First-principles data

Sr<sub>2</sub>PtAl (R3m) was studied in DFT-HSE06, where its calculated E<sub>gap</sub> equals 0.0 eV.
Within PET-OMat-S (machine-learned potential), Ti4MnSe8 (R-3m) is found to have a G<sub>VRH</sub> of 25.63 GPa, a Hill Young's modulus E<sub>H</sub> of 63.72 GPa, an elastic stiffness constant C<sub>11</sub> of 98.58 GPa, an elastic stiffness constant C<sub>12</sub> of 21.63 GPa, an elastic stiffness constant C<sub>13</sub> of 23.29 GPa and an elastic stiffness constant C<sub>33</sub> of 52.82 GPa.
Within PET-OMat-S (machine-learned potential), Hg<sub>3</sub>S<sub>2</sub>Te (Cc) (P1-ordered) is found to have a K<sub>0</sub> of 42 GPa.
Within DFT-HSE06, RbKC2O2 (Cmcm) (+3% uniaxial strain along [010], other dimensions held) is found to have a calculated E<sub>gap</sub> of 3.3 eV.
SrCaCu<sub>2</sub>F<sub>8</sub> (I422) (with the lattice vectors of SrCaAg<sub>2</sub>F<sub>8</sub>) was studied in DFT-PBEsol, where its max. atomic spin moment m<sub>s</sub> equals 0.702 μB.
Au<sub>3</sub>AlSbP (P2<sub>1</sub>/m) was studied in PET-MAD-S 1.6 (machine-learned potential), where its G<sub>VRH</sub> equals 20.14 GPa, its Hill Young's modulus E<sub>H</sub> equals 55.88 GPa, its Poisson's ratio (Hill) equals 0.388, its v<sub>L</sub> (polycrystal) equals 3.149 km s⁻¹, its polycrystalline transverse sound velocity equals 1.349 km s⁻¹ and its θ<sub>D</sub> from elastic constants equals 169.3 K.
MgCd<sub>2</sub>Se<sub>3</sub> (P3m1) (with the lattice vectors of MgCd<sub>2</sub>S<sub>3</sub>) was studied in DFT-PBEsol, where its mean nearest-neighbor separation equals 2.487 angstrom and its Se-site bond length averaged over the 4 nearest neighbours equals 2.501 angstrom.
Within DFT-r2SCAN, Ba<sub>6</sub>NiAu (P-31c) (strained +0.75% in shear between [1-100] and [0001]) is found to have a calculated E<sub>gap</sub> of 0.0 eV.
Pb<sub>3</sub>WO<sub>6</sub> (Fm-3m) was studied in DFT-r2SCAN, where its E<sub>f</sub> equals -1.5 eV atom⁻¹.
Within rVV10, C<sub>10</sub>O<sub>10</sub>Mn<sub>2</sub> (C2/c) (with the lattice vectors of C<sub>10</sub>O<sub>10</sub>Tc<sub>2</sub>) (remark: doubtful) is found to have a CBM effective mass of 4.06 mₑ.
Sc<sub>2</sub>Zn<sub>5</sub>Cd (Amm2) was studied in DFT-r2SCAN, where its atomic volume equals 17 A^3/atom.
Within DFT-r2SCAN, Zr<sub>2</sub>PtNiSi<sub>4</sub> (Pm) (+3% isotropic strain within the (100) plane) is found to have an a of 5.882 angstrom, a b-axis length of 3.147 angstrom, a lattice parameter c of 7.088 angstrom, a theoretical density of 6.942 g/cm3, a mean nearest-neighbor separation of 2.514 angstrom and a shortest Ni nearest-neighbour distance of 2.379 angstrom.
Gd<sub>2</sub>CN<sub>2</sub>O<sub>2</sub> (P-3m1) (with the lattice vectors of Ho<sub>2</sub>CN<sub>2</sub>O<sub>2</sub>) was studied in DFT-PBEsol, where its max. atomic spin moment m<sub>s</sub> equals 6.775 μB.
MnCr<sub>6</sub>Al<sub>5</sub> (Cmmm) was studied in SCAN+rVV10 (remark: doubtful: the run may have ended in a false, metastable or unconverged electronic or spin state), where its mean density of states in a window of roughly ±0.4 eV centred on E<sub>F</sub> equals 0.387 states/eV per atom, its spin polarisation of the electronic states near the Fermi level equals 2.20 % and its max. atomic spin moment m<sub>s</sub> equals 2.839 μB.
Within DFT (LDA), Mo3PtS4Te4 (P2/m) is found to have a calculated E<sub>gap</sub> of 0.0 eV.
Ir<sub>7</sub>Co (Fm-3m) was studied in DFT-HSE06, where its minimum optical phonon frequency ω<sub>min</sub> at the Γ point (imaginary modes negative) equals 108.0 cm⁻¹.